Calculated properties

We ran DFT-PBEsol on GaNb<sub>4</sub>C<sub>2</sub>Sb (P-6m2) (at 3 GPa) and found that its density of states within about 0.2 eV of the Fermi level is 0.361 states/eV per atom.

When Al<sub>2</sub>Co<sub>3</sub>Si (P-3m1) is calculated with DFT-r2SCAN, the formation energy is -0.53 eV per atom.

When Sn<sub>3</sub>Si<sub>4</sub>Ge<sub>7</sub> (R3m) (R3m order with 14% unlike pairs) is calculated with GFN1-xTB (tight binding), the volume is 25.2 Å³ per atom.

When lithium persulfide (P6<sub>3</sub>/mmc) is calculated with BEEF-vdW, the formation energy is -1.03 eV per atom.

When Cr<sub>3</sub>WNb<sub>4</sub>N<sub>4</sub> (Amm2) is calculated with TASK, the density of states within about 0.4 eV of the Fermi level is 0.336 states/eV per atom.

We ran revTPSS on ilmenite-type zinc metatitanate (R-3) (+1% uniaxial strain along [0001], other dimensions held) and found that its mean electron effective mass is 2.76 electron masses.

We ran r2SCAN+D3(BJ) on In5Ga3Se7S (P3m1) (+2.4% biaxial strain in the (0001) plane, other dimensions held) and found that its energy relative to the unstrained cell is 9.415 meV/atom and its mean in-plane stress, positive in tension is 2.274 GPa.

When InCo<sub>6</sub>Fe<sub>5</sub> (Immm) (+1.6% biaxial strain in the (001) plane) is calculated with HISS, the net magnetic moment is 2.10 μB per atom.